Compound & Symmetry & Case & Theory & Remark & Result \\
\hline
Pd2Si (palladium silicide) & No. 189 & Cr diffusing by the vacancy mechanism, on Pd's site, paired with a vacancy of Pd, rich limits set by the pure elements or spontaneous vacancies, ignoring other compounds & r2SCAN & this method missed its lab check; diffusion in real samples may be far faster & activation energy of diffusion with equilibrium vacancies (Pd-rich) 2.62 eV; activation energy of diffusion with equilibrium vacancies (Si-rich) 1.59 eV \\
ScAl & No. 221 & Pd diffusing by the vacancy mechanism, on Sc's site, paired with a vacancy of Sc, rich limits set by the pure elements or spontaneous vacancies, ignoring other compounds & r2SCAN & this method missed its lab check; the whole cell distorts, so it may depend on the cell's size; may not be converged with the cell's size; an upper bound; diffusion in real samples may be far faster & activation energy of diffusion with equilibrium vacancies (Sc-rich) 2.77 eV; activation energy of diffusion with equilibrium vacancies (Al-rich) 1.79 eV \\
Ru2Al3 & No. 139 & Na diffusing by the vacancy mechanism, on Al's site, paired with a vacancy of Al, rich limits set by the pure elements or spontaneous vacancies, ignoring other compounds & optB86b-vdW on r2SCAN geometries & the same calculation in r2SCAN missed its lab check; an upper bound; diffusion in real samples may be far faster & activation energy of diffusion with equilibrium vacancies (Ru-rich) 2.79 eV; activation energy of diffusion with equilibrium vacancies (Al-rich) 3.91 eV \\
TaN (tantalum nitride) & No. 189 & In diffusing by the vacancy mechanism, on Ta's site, paired with a vacancy of Ta, rich limits set by the pure elements or spontaneous vacancies, ignoring other compounds & optB86b-vdW on r2SCAN geometries & the same calculation in r2SCAN missed its lab check; may not be converged with the cell's size; diffusion in real samples may be far faster & activation energy of diffusion with equilibrium vacancies (Ta-rich) 7.50 eV; activation energy of diffusion with equilibrium vacancies (N-rich) 4.82 eV \\
RhAl (rhodium aluminide) & No. 221 & Pt diffusing by the vacancy mechanism, on Al's site, paired with a vacancy of Al, rich limits set by the pure elements or spontaneous vacancies, ignoring other compounds & PBEsol on r2SCAN geometries & the same calculation in r2SCAN missed its lab check; an upper bound; diffusion in real samples may be far faster & activation energy of diffusion with equilibrium vacancies (Rh-rich) 2.68 eV; activation energy of diffusion with equilibrium vacancies (Al-rich) 4.61 eV \\
Ta2AlC & No. 194 & Pd diffusing by the vacancy mechanism, on Al's site, paired with a vacancy of Al & PBEsol on r2SCAN geometries & the same calculation in r2SCAN missed its lab check; diffusion in real samples may be far faster & activation energy of diffusion with equilibrium vacancies (against bulk Al) 3.87 eV \\
TiSi2 (titanium disilicide) & No. 70 & Be diffusing by the vacancy mechanism, on Si's site, paired with a vacancy of Si, axes a < b < c, rich limits set by the pure elements or spontaneous vacancies, ignoring other compounds & r2SCAN & this method missed its lab check; diffusion in real samples may be far faster & activation energy of diffusion with equilibrium vacancies (Ti-rich) 2.35 eV; activation energy of diffusion with equilibrium vacancies (Si-rich) 3.14 eV \\
TiAl3 & I4/mmm & Be migration by the vacancy mechanism, on Al's site, paired with a vacancy of Al, rich limits set by the pure elements or spontaneous vacancies, ignoring other compounds & optB86b-vdW on r2SCAN geometries & the same calculation in r2SCAN missed its lab check; diffusion in real samples may be far faster & activation energy of diffusion with equilibrium vacancies (Ti-rich) 2.87 eV; activation energy of diffusion with equilibrium vacancies (Al-rich) 3.40 eV \\
TiSi & Pnma & V migration by the vacancy mechanism, on Ti's site, paired with a vacancy of Ti, axes b < c < a, rich limits set by the pure elements or spontaneous vacancies, ignoring other compounds & r2SCAN & this method missed its lab check; diffusion in real samples may be far faster & activation energy of diffusion with equilibrium vacancies (Ti-rich) 6.59 eV; activation energy of diffusion with equilibrium vacancies (Si-rich) 4.98 eV \\
Ni3Si (trinickel silicide) & No. 221 & Cu diffusing by the vacancy mechanism, on Ni's site, paired with a vacancy of Ni, rich limits set by the pure elements or spontaneous vacancies, ignoring other compounds & RPBE on r2SCAN geometries & the same calculation in r2SCAN missed its lab check; an upper bound; diffusion in real samples may be far faster & activation energy of diffusion with equilibrium vacancies (Ni-rich) 2.27 eV; activation energy of diffusion with equilibrium vacancies (Si-rich) 1.71 eV \\
WC (tungsten carbide) & No. 187 & Ga diffusing by the vacancy mechanism, on W's site, paired with a vacancy of W, rich limits set by the pure elements or spontaneous vacancies, ignoring other compounds & RPBE on r2SCAN geometries & the same calculation in r2SCAN missed its lab check; diffusion in real samples may be far faster & activation energy of diffusion with equilibrium vacancies (W-rich) 8.59 eV; activation energy of diffusion with equilibrium vacancies (C-rich) 8.18 eV \\
Ti2AlC & No. 194 & Na diffusing by the vacancy mechanism, on Al's site, paired with a vacancy of Al & RPBE on r2SCAN geometries & the same calculation in r2SCAN missed its lab check; a structure wasn't relaxed in its final electronic state; diffusion in real samples may be far faster & activation energy of diffusion with equilibrium vacancies (against bulk Al) 3.46 eV \\
ZrB2 (zirconium diboride) & No. 191 & Sb diffusing by the vacancy mechanism, on Zr's site, paired with a vacancy of Zr, rich limits set by the pure elements or spontaneous vacancies, ignoring other compounds & PBEsol on r2SCAN geometries & the same calculation in r2SCAN missed its lab check; may not be converged with the cell's size; an upper bound; diffusion in real samples may be far faster & activation energy of diffusion with equilibrium vacancies (Zr-rich) 10.15 eV; activation energy of diffusion with equilibrium vacancies (B-rich) 6.91 eV \\
MoN (molybdenum mononitride) & No. 62 & Na diffusing by the vacancy mechanism, on Mo's site, paired with a vacancy of Mo, axes b < c < a, rich limits set by the pure elements or spontaneous vacancies, ignoring other compounds & r2SCAN & this method missed its lab check; the perfect host can distort, which makes this less sure; a structure wasn't relaxed in its final electronic state; diffusion in real samples may be far faster & activation energy of diffusion with equilibrium vacancies (Mo-rich) 3.58 eV; activation energy of diffusion with equilibrium vacancies (N-rich) 2.55 eV \\
ZrSi2 (zirconium disilicide) & No. 63 & Cu diffusing by the vacancy mechanism, on Si's site, paired with a vacancy of Si, axes c < a < b, rich limits set by the pure elements or spontaneous vacancies, ignoring other compounds & RPBE on r2SCAN geometries & the same calculation in r2SCAN missed its lab check; diffusion in real samples may be far faster & activation energy of diffusion with equilibrium vacancies (Zr-rich) 1.30 eV; activation energy of diffusion with equilibrium vacancies (Si-rich) 2.13 eV \\
Ti3SiC2 (titanium silicon carbide) & No. 194 & Au diffusing by the vacancy mechanism, on Si's site, paired with a vacancy of Si & optB86b-vdW on r2SCAN geometries & the same calculation in r2SCAN missed its lab check; diffusion in real samples may be far faster & activation energy of diffusion with equilibrium vacancies (against bulk Si) 2.91 eV \\
IrO2 & P42/mnm & Mg migration by the vacancy mechanism, on Ir's site, paired with a vacancy of Ir, rich limits set by the pure elements or spontaneous vacancies, ignoring other compounds & RPBE on r2SCAN geometries & the same calculation in r2SCAN missed its lab check; a structure wasn't relaxed in its final electronic state; diffusion in real samples may be far faster & activation energy of diffusion with equilibrium vacancies (Ir-rich) 6.59 eV; activation energy of diffusion with equilibrium vacancies (O-rich) 4.77 eV \\
NbC (niobium carbide) & No. 225 & Rh diffusing by the vacancy mechanism, on Nb's site, paired with a vacancy of Nb, rich limits set by the pure elements or spontaneous vacancies, ignoring other compounds & r2SCAN & this method missed its lab check; diffusion in real samples may be far faster & activation energy of diffusion with equilibrium vacancies (Nb-rich) 7.15 eV; activation energy of diffusion with equilibrium vacancies (C-rich) 7.09 eV \\
Ta2C (tantalum hemicarbide) & No. 164 & Y diffusing by the vacancy mechanism, on Ta's site, paired with a vacancy of Ta, rich limits set by the pure elements or spontaneous vacancies, ignoring other compounds & RPBE on r2SCAN geometries & the same calculation in r2SCAN missed its lab check; diffusion in real samples may be far faster & activation energy of diffusion with equilibrium vacancies (Ta-rich) 8.13 eV; activation energy of diffusion with equilibrium vacancies (C-rich) 7.14 eV \\
Ag (silver) & No. 225 & Co diffusing by the vacancy mechanism, on Ag's site, paired with a vacancy of Ag & r2SCAN & this method missed its lab check on differences between solutes & activation energy of diffusion with equilibrium vacancies 1.52 eV; activation energy of diffusion at a fixed vacancy concentration 0.67 eV \\
Al3Sc (scandium trialuminide) & No. 221 & Y diffusing by the vacancy mechanism, starting from Y on Al's site and a vacancy of Al, whose lowest pair has Y moved to Sc's site, rich limits set by the pure elements or spontaneous vacancies, ignoring other compounds & optB86b-vdW on r2SCAN geometries & the same calculation in r2SCAN missed its lab check; diffusion in real samples may be far faster & activation energy of diffusion with equilibrium vacancies (Al-rich) 2.28 eV; activation energy of diffusion with equilibrium vacancies (Sc-rich) 1.64 eV \\
RuTi & Pm-3m & Sb migration by the vacancy mechanism, on Ti's site, paired with a vacancy of Ti, rich limits set by the pure elements or spontaneous vacancies, ignoring other compounds & RPBE on r2SCAN geometries & the same calculation in r2SCAN missed its lab check; diffusion in real samples may be far faster & activation energy of diffusion with equilibrium vacancies (Ru-rich) 4.18 eV; activation energy of diffusion with equilibrium vacancies (Ti-rich) 5.66 eV \\
V2AlC (vanadium aluminum carbide) & No. 194 & Ga diffusing by the vacancy mechanism, on Al's site, paired with a vacancy of Al & PBEsol on r2SCAN geometries & the same calculation in r2SCAN missed its lab check; diffusion in real samples may be far faster & activation energy of diffusion with equilibrium vacancies (against bulk Al) 3.67 eV \\
Ni2Al3 & No. 164 & Sc diffusing by the vacancy mechanism, starting from Sc on Ni's site and a vacancy of Ni, whose lowest pair has Sc moved to Al's site, rich limits set by the pure elements or spontaneous vacancies, ignoring other compounds & optB86b-vdW on r2SCAN geometries & the same calculation in r2SCAN missed its lab check; may not be converged with the cell's size; an upper bound; diffusion in real samples may be far faster & activation energy of diffusion with equilibrium vacancies (Ni-rich) 2.81 eV; activation energy of diffusion with equilibrium vacancies (Al-rich) 1.26 eV \\
Ti2CN & No. 141 & vacancy-mediated Li diffusion on the Ti sublattice, an ordered alloy & RPBE on r2SCAN geometries & the same calculation in r2SCAN missed its lab check; diffusion in real samples may be far faster & activation energy of diffusion with equilibrium vacancies (against bulk Ti) 8.80 eV \\
Al (aluminum) & No. 225 & La diffusing by the vacancy mechanism, on Al's site, paired with a vacancy of Al & optB86b-vdW on r2SCAN geometries & the same calculation in r2SCAN missed its lab check on differences between solutes & activation energy of diffusion with equilibrium vacancies 0.50 eV; activation energy of diffusion at a fixed vacancy concentration -0.02 eV \\
Ni2Si (dinickel silicide) & No. 62 & Re diffusing by the vacancy mechanism, on Ni's site, paired with a vacancy of Ni, axes b < a < c, rich limits set by the pure elements or spontaneous vacancies, ignoring other compounds & r2SCAN & this method missed its lab check; diffusion in real samples may be far faster & activation energy of diffusion with equilibrium vacancies (Ni-rich) 2.84 eV; activation energy of diffusion with equilibrium vacancies (Si-rich) 2.05 eV \\
RhSi (rhodium silicide) & No. 62 & Na diffusing by the vacancy mechanism, on Si's site, paired with a vacancy of Si, axes b < a < c, rich limits set by the pure elements or spontaneous vacancies, ignoring other compounds & RPBE on r2SCAN geometries & the same calculation in r2SCAN missed its lab check; diffusion in real samples may be far faster & activation energy of diffusion with equilibrium vacancies (Rh-rich) 1.83 eV; activation energy of diffusion with equilibrium vacancies (Si-rich) 3.41 eV \\
MoC (molybdenum monocarbide) & No. 187 & Au diffusing by the vacancy mechanism, on Mo's site, paired with a vacancy of Mo, rich limits set by the pure elements or spontaneous vacancies, ignoring other compounds & r2SCAN & this method missed its lab check; diffusion in real samples may be far faster & activation energy of diffusion with equilibrium vacancies (Mo-rich) 8.48 eV; activation energy of diffusion with equilibrium vacancies (C-rich) 8.05 eV \\
Re & P63/mmc & La migration by the vacancy mechanism, on Re's site, paired with a vacancy of Re & r2SCAN & this method missed its lab check on differences between solutes; may not be converged with the cell's size & activation energy of diffusion with equilibrium vacancies 3.86 eV; activation energy of diffusion at a fixed vacancy concentration 0.61 eV \\
NiAl (nickel monoaluminide) & No. 221 & Ru diffusing by the vacancy mechanism, starting from Ru on Al's site and a vacancy of Al, whose lowest pair has Ru moved to Ni's site, rich limits set by the pure elements or spontaneous vacancies, ignoring other compounds & RPBE on r2SCAN geometries & the same calculation in r2SCAN missed its lab check; a lower, disordered structure isn't counted; an upper bound; diffusion in real samples may be far faster & activation energy of diffusion with equilibrium vacancies (Ni-rich) 2.41 eV; activation energy of diffusion with equilibrium vacancies (Al-rich) 3.45 eV \\
Mo2C (dimolybdenum carbide) & No. 60 & Re diffusing by the vacancy mechanism, on Mo's site, paired with a vacancy of Mo, axes a < c < b, rich limits set by the pure elements or spontaneous vacancies, ignoring other compounds & optB86b-vdW on r2SCAN geometries & the same calculation in r2SCAN missed its lab check; diffusion in real samples may be far faster & activation energy of diffusion with equilibrium vacancies (Mo-rich) 5.32 eV; activation energy of diffusion with equilibrium vacancies (C-rich) 5.04 eV \\